DFT results

Formula; Case; Functional; Remark; Result
AlF2 adsorbed on Rh(211); -; RPBE//rev-vdW-DF2; the same calculation in rev-vdW-DF2 missed its lab check; formation energy (against Al(s), HF(g) and H2(g)) -3.79 eV
Ti(N(CH3)2)2(CH3)Cl adsorbed on Al-terminated γ-TiAl(110); -; optB88-vdW//rev-vdW-DF2; the same calculation in rev-vdW-DF2 missed its lab check; formation energy (against Ti(s), CH4(g), NH3(g), HCl(g) and H2(g)) -0.47 eV
SiF(CH3)2/W(110) adsorption system; -; rev-vdW-DF2; this method missed its lab check; formation energy (against CH4(g), SiH4(g), HF(g) and H2(g)) -2.07 eV
CH3C(CH2)NH/Cu(111) adsorption system; -; r²SCAN+rVV10//rev-vdW-DF2; the same calculation in rev-vdW-DF2 missed its lab check; formation energy (against CH4(g), NH3(g) and H2(g)) 3.00 eV
CCCCC adsorbed on θ-CuAl2(001) with Al termination; -; optB88-vdW//rev-vdW-DF2; "the same calculation in rev-vdW-DF2 missed its lab check; the surface itself rearranges"; formation energy (against CH4(g) and H2(g)) 8.45 eV
SiH3 adsorbed on Ru(0001) precovered with 5.9 O per nm²; 1.02 nm² cell; RPBE//rev-vdW-DF2; the same calculation in rev-vdW-DF2 missed its lab check on clean surfaces; "formation energy (against SiH4(g) and H2(g)) -1.28 eV; change in adsorption energy from the clean surface (positive if weaker) 0.68 eV"
SiH2SiH2 on the Ni/Si-terminated NiSi(010) surface (b < a < c setting); -; rev-vdW-DF2; "this method missed its lab check; some starts fell apart, so it may be short-lived"; formation energy (against SiH4(g) and H2(g)) -1.48 eV
Ti(cyclo[CCHCHCHCH]) adsorbed on Si-terminated C54-TiSi2(111) precovered with 2.2 Ti(Cp) per nm²; supercell area of 1.82 nm²; rev-vdW-DF2; this method missed its lab check on clean surfaces; formation energy (against Ti(s), CH4(g) and H2(g)) 4.71 eV
interstitial Cl in amorphous In-Ga-Zn oxide (In:Ga:Zn = 4:2:3); at a site where it rests at charge -1 as a chloride ion, with Cl bonded to Zn at 2.25 Å, In at 2.73 Å, Zn at 2.74 Å, Fermi level at the conduction band minimum, against ½Cl2; hybrid DFT (HSE06); "a learned potential made the glass; not checked against measurements; one site in one model"; formation energy (charge -1) -0.26 eV
CoF adsorbed on Co/Si-terminated CoSi(100); -; rev-vdW-DF2; this method missed its lab check; formation energy (against Co(s), HF(g) and H2(g)) -0.01 eV
atomic C adsorbed on Si-terminated CoSi2(111) precovered with 16.1 Si per nm²; supercell area of 1.12 nm²; optB88-vdW//rev-vdW-DF2; "the same calculation in rev-vdW-DF2 missed its lab check on clean surfaces; the surface itself rearranges"; "formation energy (against CH4(g) and H2(g)) 2.72 eV; change in adsorption energy from the clean surface (positive if weaker) -0.10 eV"
MoCl on O/Mo(110) at an O precoverage of 10.7 atoms/nm²; supercell area of 1.12 nm²; RPBE//rev-vdW-DF2; "the same calculation in rev-vdW-DF2 missed its lab check on clean surfaces; the layer rearranges into a higher form than its reference, and a lower one may exist; the layer has a lower arrangement that the search missed"; "formation energy (against Mo(s), HCl(g) and H2(g)) 0.42 eV; change in adsorption energy from the clean surface (positive if weaker) 0.87 eV"
N on O's site in amorphous InGaZnO4; at an O site originally bonded to Ga at 1.83 Å, In at 2.11 Å, In at 2.18 Å, In at 2.27 Å, Fermi level at the conduction band minimum, against ½N2 and ½O2; DFT (r2SCAN); "a learned potential made the glass; not checked against measurements, and a related check on crystals missed; a single hole may be bound too weakly; one site in one model"; formation energy (charge 0) 5.00 eV
substitutional nitrogen impurity (N_O) in amorphous In-Ga-Zn-O of composition In:Ga:Zn = 5:1:3; O site with d(O–Zn) = 1.99 Å and d(O–In) = 2.05, 2.09 Å in the defect-free cell, εF at CBM, μ = ½E(N2) and ½E(O2); HISS; "a learned potential made the glass; not checked against measurements, and a related check on crystals missed; a single hole may be bound too weakly; one site in one model"; formation energy (charge 0) 4.59 eV
CH3C(CH3)NCHCH adsorbate on NiSi2(111), Si-terminated; -; r²SCAN+rVV10//rev-vdW-DF2; the same calculation in rev-vdW-DF2 missed its lab check; formation energy (against CH4(g), NH3(g) and H2(g)) 5.35 eV
Cl on O's site in amorphous In-Ga oxide (In:Ga = 1:2); at an O site originally bonded to Ga at 1.79 Å, Ga at 1.83 Å, Fermi level at the conduction band minimum, against ½Cl2 and ½O2; HSE06 (relaxed in HSE06); "a learned potential made the glass; not checked against measurements; one site in one model"; "formation energy (charge +1) 2.75 eV; formation energy (charge -1) 2.98 eV"
Hf(HN(CH3)2)(NH) adsorbed on Hf/N-terminated HfN(100); -; RPBE//rev-vdW-DF2; "the same calculation in rev-vdW-DF2 missed its lab check; the program warned about an electronic state"; formation energy (against Hf(s), CH4(g), NH3(g) and H2(g)) 1.90 eV
an O vacancy in amorphous In-Ga-Zn oxide (In:Ga:Zn = 10:1:1); mean over sites, Fermi level at the conduction band minimum, against ½O2; hybrid DFT (HSE06); "a learned potential made the glass; not checked against measurements; some of its traps are shallow in r2SCAN, and may ionise in a larger cell"; formation energy (charge 0) 3.24 eV
CH3CH2CHC/Co(0001) adsorption system; -; r²SCAN+rVV10//rev-vdW-DF2; the same calculation in rev-vdW-DF2 missed its lab check; formation energy (against CH4(g) and H2(g)) 3.59 eV
Mo/N-terminated β-Mo2N(001) with adsorbed Mo(HCl)(NH2); -; rev-vdW-DF2; "this method missed its lab check; some starts fell apart, so it may be short-lived"; formation energy (against Mo(s), HCl(g), NH3(g) and H2(g)) 0.03 eV
AlHI adsorbed on Al-terminated Al3Ta(110); -; optB88-vdW//rev-vdW-DF2; the same calculation in rev-vdW-DF2 missed its lab check; formation energy (against Al(s) and HI(g)) -1.79 eV
amorphous indium zinc oxide (In:Zn = 1:5) with self-trapped holes forming a peroxide defect of charge +2; within a few Å of an O site at the valence band maximum, originally coordinated to three Zn atoms at 1.89, 1.91 and 1.93 Å, Fermi level at the CBM, referenced to the defect-free film; HISS; "a learned potential made the glass; not checked against measurements, and a related check on crystals missed; one site in one model"; formation energy (charge +2) 4.30 eV
N2 as a molecular interstitial in an amorphous oxide with cation composition In:Zn = 5:1; cavity-adjacent position occupied in the 0 charge state by molecular N2, both N atoms uncoordinated by metal, εF at the CBM, chemical potential taken from N2 gas; DFT (r2SCAN); "a learned potential made the glass; not checked against measurements; without dispersion; one site in one model"; formation energy (charge 0) 0.40 eV
near-interface H interstitial in the m-HfO2(001)/a-SiO2 stack; 4.7 Å into the monoclinic HfO2 from interface 1, bonded to 1 O at charge +1, bonded to 3 Hf at charge -1, Fermi level at the VBM of monoclinic HfO2, against H2 molecules; hybrid DFT (HSE06); "one site in one model; not checked against measurements"; "formation energy (charge +1) -2.65 eV; formation energy (charge -1) 5.42 eV"